| Compound | System | Theory | Calculated largest energy gap near the Fermi level [eV] | Calculated energy gap between occupied and unoccupied states [eV] |
|---|---|---|---|---|
| Sb3GaSe4Te2 | Cl incorporated on the Se sublattice (Cl_Se) (site 3 of 4) in a sheet, 1 out of 8 | TPSS | 0.515 | 0.000 |